Simulation summary

Pd₅Pt₂Zn (space group Pbam, no. 55) by r2SCAN → real part of the dielectric function at 633 nm -17, imaginary part of the dielectric constant at a wavelength of 633 nm 20
CsTlNiF₆ (space group Imma, no. 74) by r2SCAN+U → m*_DOS (electrons) 0.85 m0, effective density of states for electrons at room temperature 2e+19 cm⁻³, ΔE to next CB (same spin) 1.47 eV, hole effective mass 5.6 m0, valence band DOS mass 14 m0, effective density of states at the valence band edge at room temperature 1.2e+21 cm⁻³
Y3Pd2Au3 (space group P-62m) by r2SCAN → C11 150 GPa, C12 85.9 GPa, C13 76.2 GPa, C33 123 GPa, C44 38.3 GPa
KTlF4 (space group P31) by r2SCAN → C15 0.9 GPa
GdYRh2Ga (space group Imm2) by r2SCAN → average Gd Bader charge 1.44 e, average Y Bader charge 1.64 e, average Rh Bader charge -1.46 e, average Ga Bader charge -0.16 e
V₂CrB₆ (space group P6/mmm, no. 191) by r2SCAN → magnetization M 0.2 μ_B/atom
Fe₂IrPt₆ (space group Fmmm, no. 69) by r2SCAN → density of states at the Fermi energy including spin-orbit interaction 0.66 per eV per atom, cohesive energy with SOC 5.37 eV/atom
SrLaRhO4 (space group I4mm) by r2SCAN → volume per atom 14 Å³ per atom
AgVO(AsO₄) (space group C2/c, no. 15) by r2SCAN+U → formation energy from the elements -1.6 eV/atom
Ra₂HgO₂Br₂ (space group C2/m, no. 12) by r2SCAN+rVV10 shifted to the HSE06 gap → direct absorption edge (α = 1 μm⁻¹) 4.95 eV, computed absorption threshold measured from the band-gap energy 0.37 eV, direct absorption edge (α = 10 μm⁻¹) 5.56 eV, 589 nm absorption coefficient due to k-conserving transitions 0.00 per μm, ideal solar conversion efficiency of a 0.5 micron thick PV cell without phonon-assisted absorption 0.0 %
Ta₂Nb₃Mo₄ (space group P-3m1, no. 164) by r2SCAN → R(450 nm) 57 %, R(550 nm) 58 %, R(633 nm) 59 %, R(650 nm) 59 %
KBBr3 (space group P21/c) by r2SCAN+rVV10 → CBM effective mass 0.92 m0